Calculated properties

Crystal & Case & Functional & Remark & Result \\
\hline
polar o-HfO$_2$ with 3.12% of the cations replaced by Te & mechanically free, single Hf$_{31}$TeO$_{64}$ SQS, monodomain, long axis as 1, polarization as 3, sign of P taken from the fluorite reference & r2SCAN meta-GGA & not checked against measurements & piezoelectric constant d33 -1.2 pm/V; piezoelectric constant d31 -3.9 pm/V; piezoelectric constant d32 -1.5 pm/V; piezoelectric constant d15 -3.2 pm/V; piezoelectric constant d24 6.4 pm/V; piezoelectric constant d33,f of a clamped film (along c) -2.80 pm/V \\
wurtzite AlN with Li on 8.33% of the cation sites and Si on 16.7% of the cation sites & stress-free, one quasi-random Al36Si8Li4N48 cell, single domain & r2SCAN meta-GGA & the same calculation in r2SCAN+rVV10 missed its lab check & piezoelectric constant d33 4.6 pm/V; piezoelectric constant d31 -1.8 pm/V; piezoelectric constant d15 -2.3 pm/V; piezoelectric constant d33,f of a clamped film (along c) 3.61 pm/V \\
wurtzite Al0.67Sc0.33N with B on 12.5% of the cation sites & stress-free, one quasi-random Al26Sc16B6N48 cell, single domain & DFT-LDA & the same calculation in r2SCAN+rVV10 missed its lab check & piezoelectric constant d33 39.1 pm/V; piezoelectric constant d31 -13.2 pm/V; piezoelectric constant d15 -2.4 pm/V; piezoelectric constant d33,f of a clamped film (along c) 17.79 pm/V \\
polar orthorhombic (Pca21) HfO2 with La on 12.5% of the cation sites and compensating vacancies on 3.12% of the O sites, with the dopants clustered on neighbouring sites & stress-free, Hf28La4O62 cell, single domain, axis 1 the long one and 3 along the polarization as counted from fluorite & HSE06 hybrid DFT & not checked against measurements; the polar phase is strongly distorted; uncertain, as one strain is very soft; functionals disagree widely & piezoelectric constant d33 -0.4 pm/V \\
polar orthorhombic (Pca21) ZrO2 with Y on 12.5% of the cation sites and Mo on 6.25% of the cation sites & stress-free, one quasi-random Zr26Y4Mo2O64 cell, single domain, axis 1 the long one and 3 along the polarization as counted from fluorite & GGA-PBEsol & not checked against measurements; uncertain, as one strain is very soft & piezoelectric constant d33 -3.2 pm/V; piezoelectric constant d31 -4.6 pm/V; piezoelectric constant d32 -3.1 pm/V; piezoelectric constant d15 -4.6 pm/V; piezoelectric constant d24 10.3 pm/V \\
wurtzite ZnO doped with 8.33% Mg on the cation sites & fully relaxed, single Zn$_{44}$Mg$_4$O$_{48}$ SQS, single domain & r2SCAN+rVV10 & this method missed its lab check & piezoelectric constant d33 13.1 pm/V; piezoelectric constant d31 -6.4 pm/V; piezoelectric constant d15 -13.7 pm/V; piezoelectric constant d33,f of a clamped film (along c) 6.22 pm/V \\
polar orthorhombic (Pca21) ZrO$_2$ with Ta on 12.5% of the cation sites and N on 6.25% of the anion sites & mechanically free, single Zr$_{28}$Ta$_4$O$_{60}$N$_4$ SQS, monodomain, long axis as 1, polarization as 3, sign of P taken from the fluorite reference & DFT-LDA & not checked against measurements & piezoelectric constant d33 -2.4 pm/V; piezoelectric constant d31 -1.5 pm/V; piezoelectric constant d32 -2.7 pm/V; piezoelectric constant d15 -2.9 pm/V; piezoelectric constant d24 9.6 pm/V; piezoelectric constant d33,f of a clamped film (along c) -3.86 pm/V \\
polar orthorhombic (Pca21) ZrO2 with Co on 9.38% of the cation sites and compensating vacancies on 4.69% of the O sites & stress-free, one quasi-random Zr29Co3O61 cell, single domain, axis 1 the long one and 3 along the polarization as counted from fluorite & GGA-PBEsol & not checked against measurements; the gap is narrow, which makes responses unsure & piezoelectric constant d33 -1.1 pm/V; piezoelectric constant d31 0.7 pm/V; piezoelectric constant d32 -3.1 pm/V; piezoelectric constant d15 -0.5 pm/V; piezoelectric constant d24 10.9 pm/V; piezoelectric constant d33,f of a clamped film (along c) -2.08 pm/V \\
wurtzite Al$_{0.67}$Sc$_{0.33}$N alloyed with Be at 2.08% of the metal sites and O at 2.08% of the non-metal sites & fully relaxed, single Al$_{31}$Sc$_{16}$BeN$_{47}$O SQS, single domain & r2SCAN+rVV10 & this method missed its lab check & piezoelectric constant d33 22.9 pm/V; piezoelectric constant d31 -8.1 pm/V; piezoelectric constant d15 -2.2 pm/V; piezoelectric constant d33,f of a clamped film (along c) 12.62 pm/V \\
wurtzite AlN with Sb on 16.7% of the cation sites & stress-free, one quasi-random Al40Sb8N48 cell, single domain & GGA-PBEsol & the same calculation in r2SCAN+rVV10 missed its lab check; the gap is narrow, which makes responses unsure & piezoelectric constant d33 4.1 pm/V; piezoelectric constant d31 -1.5 pm/V; piezoelectric constant d15 -2.4 pm/V; piezoelectric constant d33,f of a clamped film (along c) 3.18 pm/V \\
6.25 cat% Sr-doped polar orthorhombic ZrO$_2$ (Pca21) with charge-compensating vacancies on 3.12% of the oxygen sites and dopants sequentially filling neighboring cation layers perpendicular to the c axis & fully relaxed Zr$_{30}$Sr$_2$O$_{62}$ supercell, single-domain, x_1 along the long axis and x_3 along P, with P referenced to fluorite & r2SCAN+rVV10 & not checked against measurements; functionals disagree widely & piezoelectric constant d33 -1.6 pm/V; piezoelectric constant d33,f of a clamped film (along c) -3.71 pm/V \\
wurtzite AlN doped with 8.33% Sb on the cation sites & fully relaxed, single Al$_{44}$Sb$_4$N$_{48}$ SQS, single domain & HSE06 hybrid DFT & the same calculation in r2SCAN+rVV10 missed its lab check & piezoelectric constant d33 3.4 pm/V; piezoelectric constant d31 -1.8 pm/V; piezoelectric constant d15 -0.9 pm/V; piezoelectric constant d33,f of a clamped film (along c) 2.40 pm/V \\